DFT results

Formula	Space group	System	Method	Remark	Result
hexagonal NbAu2 intermetallic	P6/mmm	(10-10)-oriented single crystal, current in the (10-10) plane at 90° to [0001], completely diffuse boundary scattering at the surfaces	PBEsol + a Boltzmann size-effect model	not checked against measurements; its bulk resistivity comes from a calculation that missed its lab check; the phonons aren't converged; the lattice has imaginary phonons at 295 K in one or more functionals	resistivity at 295 K for a film thickness of 5 nm 46.9 uOhm cm; resistivity at 295 K for a film thickness of 10 nm 36.5 uOhm cm; resistivity at 295 K for a film thickness of 20 nm 30.5 uOhm cm
orthorhombic molybdenum monoboride	-	(010) single crystal, transport along [001], fully diffuse surface scattering (p = 0)	r2SCAN + a Boltzmann size-effect model	not checked against measurements; its bulk resistivity comes from a calculation that missed its lab check	resistivity at 295 K for a film thickness of 5 nm 15.8 uOhm cm; resistivity at 295 K for a film thickness of 10 nm 13.0 uOhm cm; resistivity at 295 K for a film thickness of 20 nm 11.5 uOhm cm
orthorhombic ScRuSi	-	(001) single crystal, transport along [010], fully diffuse surface scattering (p = 0)	r2SCAN + a Boltzmann size-effect model	not checked against measurements; its bulk resistivity comes from a calculation that missed its lab check	resistivity at 295 K for a film thickness of 5 nm 51.5 uOhm cm; resistivity at 295 K for a film thickness of 10 nm 48.1 uOhm cm; resistivity at 295 K for a film thickness of 20 nm 46.4 uOhm cm
Ir2P	Fm-3m	averaged over orientations, single crystal with fully diffuse surfaces	PBEsol + a Boltzmann size-effect model	not checked against measurements; its bulk resistivity comes from a calculation that missed its lab check; the lattice has imaginary phonons at 295 K in one or more functionals	resistivity at 295 K for a film thickness of 5 nm 12.3 uOhm cm; resistivity at 295 K for a film thickness of 10 nm 8.54 uOhm cm; resistivity at 295 K for a film thickness of 20 nm 6.40 uOhm cm; resistivity at 295 K for a film thickness of 50 nm 5.03 uOhm cm